First-principles data

| compound | symmetry | system | method | result |
|---|---|---|---|---|
| Li₂SiSeO₆ | R3, rhombohedral | - | r²SCAN | ΔH_f -1.86 eV atom⁻¹ |
| ordered Mg₀.₂₅Cd₀.₇₅Se₀.₇₅Te₀.₂₅ | Pmm2, orthorhombic | (001) biaxial strain, ε = -0.5% | GGA-PBEsol | volume per atom 23.0 Å³ per atom |
| TePCl | P3m1, trigonal | constrained to the TeAsCl lattice | rev-vdW-DF2 | c33 17.56 GPa; c44 11.15 GPa; isotropic Poisson ratio (VRH) 0.179 |
| AgLi₂AsI₆ | R3̄, rhombohedral | external pressure of 6 GPa | r²SCAN | directional harmonic mean hole mass ⟨1/m_h*⟩⁻¹ 0.472 m0 |